First-principles data

| Compound | System | Method | Remark | ⁶⁹Ga nuclear quadrupole coupling eQV_zz/h [MHz] | EFG asymmetry parameter η | Voronoi atomic spin population ρ [electrons] | s-projected spin magnetization within the atom's PAW sphere [electrons] | p-orbital spin population in the atom's PAW sphere [electrons] | N_d↑ − N_d↓ in the atom's PAW sphere [electrons] |
|---|---|---|---|---|---|---|---|---|---|
| hexagonal GaN | Si-on-Ga substitution neighboring a vacancy on the Ga sublattice, charge 0, spin 1, about C1 symmetry, nucleus: Ga with 4 N at 1.92 to 1.95 Å, 1.92 Å from the atom with the most spin | HSE06 hybrid DFT | the ground state is unsure | 11.5 | 0.27 | -0.005 | -0.006 | -0.011 | 0.009 |